formula; symmetry; system; expt.; method; remark; result
LiGeO₂F; P2₁/m, No. 11; -; -; r2SCAN+rVV10; -; volume per atom 9 Å³ per atom
HfO₂ (hafnium oxide); P3̄m1, No. 164; -; HfO2 (PbCl2 type, Pnma): bulk modulus = 340 GPa; r2SCAN+rVV10; -; K0 75 GPa
Cs₂LiInBi₂ intermetallic; P4̄m2, No. 115; -; -; r2SCAN+rVV10; -; volume per atom 37 Å³ per atom
Ga₃₇As₃₄ (gallium arsenide); P3m1, No. 156; -; -; r2SCAN+rVV10; -; "ρ 5.27 g/cm³; E_compound − E_competing phases 68 meV atom⁻¹; atomisation energy per atom 3.40 eV/atom; total DOS at the Fermi energy 0.12 per eV per atom"
Sc₁₀GeN₉(001) slab; P4mm, No. 99; -; -; DFT (r2SCAN); -; surface energy per unit area 0.7 J/m²
Sr₄La₅In₅Ta₂O₂₄; P1̄, No. 2; ion: Bi3+, site: La3; -; r2SCAN with spin-orbit coupling, ΔSCF scaled to measurement; -; Bi³⁺ A-band absorption energy 4.11 eV
La₂PbBi intermetallic; Cmcm, No. 63; -; -; DFT (r2SCAN); -; volume per atom 35 Å³ per atom
Sb₂TeSe₂; Pnma, No. 62; -; -; the study of doping limits (r2SCAN+rVV10, against HSE06's band edges); -; p-type doping limit relative to the valence band maximum -0.03 eV
KSr2Hf2TiON5; P4/nmm; -; -; DFT (r2SCAN); -; E_form -1.8 eV/atom
Nb₃Se₂S₄; P4₂/n, No. 86; -; -; DFT-PBEsol; -; volume per atom 21 Å³ per atom
Li2Mg3Hg3SiS9; Cm; (010) surface; -; DFT (r2SCAN); -; E_vac − E_VBM 6.1 eV
AlCrO3; R-3; -; -; DFT (r2SCAN); -; E_form -2.9 eV/atom
Sr3Sb2O; P-62m; -; -; DFT (r2SCAN); -; E_form -1.6 eV/atom
ZrAsP; Pnma, No. 62; -; -; DFT (r2SCAN); -; E_form -1.0 eV/atom
CaCu2O4; Ccce; -; -; DFT-PBEsol; -; K0 71 GPa
V₁₇S₃₂ (vanadium sulfide); C2/m, No. 12; -; -; DFT-PBEsol; the magnetic order is undecided; "maximum local magnetic moment 1.15 Bohr magnetons; μ0M 0.02 T; abs((N_↑ − N_↓)/(N_↑ + N_↓)) at EF 6 %; energy gain of the FM state over the most stable alternative spin configuration -4 meV per magnetic atom"
La₂SnSb₂Te₃; P4/nmm, No. 129; -; -; DFT-PBEsol; -; "ρ 7.04 g/cm³; E_compound − E_competing phases 2 meV atom⁻¹; total DOS at the Fermi energy 0.28 per eV per atom"
Ni2Pt2H; R-3m; -; -; DFT (r2SCAN); -; volume per atom 11 Å³ per atom
BaLa5Al2N2; P4/mmm; -; -; DFT (r2SCAN); -; K0 59 GPa
Sn₆As₄OS(201) slab; Pm, No. 6; -; -; DFT (r2SCAN); -; surface energy per unit area 0.3 J/m²
defect chalcopyrite CdAl₂Se₄(101) slab; -; -; -; r2SCAN+rVV10; may be polar; surface energy per unit area 0.6 J/m²
MnNi₂In₂ intermetallic; P3̄m1, No. 164; (011̄2)-oriented surface; -; DFT (r2SCAN); -; surface energy per unit area 1.3 J/m²
Cu₆SeS₂; Fd3̄m, No. 227; -; -; DFT (r2SCAN); -; "ρ 6.33 g/cm³; E_compound − E_competing phases 160 meV atom⁻¹; atomisation energy per atom 3.57 eV/atom"
Ti₈Ga₂C₄Bi₃; R3m, No. 160; -; -; DFT (r2SCAN); the magnetic order is undecided; net spin moment 0.0 Bohr magnetons per atom